First-principles data

r2SCAN meta-GGA run on tetragonal Co2YP2 [P4/nmm, no. 129], (100) surface, 3.9 Å slab finished: mean distance to the nearest neighbour = 2.316 Å, distance between the film's outermost nuclei = 2.865 Å, shortest distance between two atoms = 2.178 Å
mTASK run on trigonal In3Ti9O2 [P-3m1, no. 164], point defect In_Ti^× (13-fold site), 28-atom supercell finished: density of states within about 0.4 eV of the Fermi level = 0.759 states/eV per atom
DFT-LDA run on monoclinic MnAsS4 [C2/m, no. 12] finished: density of states within about 0.4 eV of the Fermi level = 0.314 states/eV per atom, spin polarisation near the Fermi level = -47.76 %, largest spin moment on one atom = 2.342 μB
r2SCAN+D3(BJ) run on monoclinic Sn4VSe10 [C2/m, no. 12], isolated sheet, 1L finished: cleavage energy = 0.3 J/m²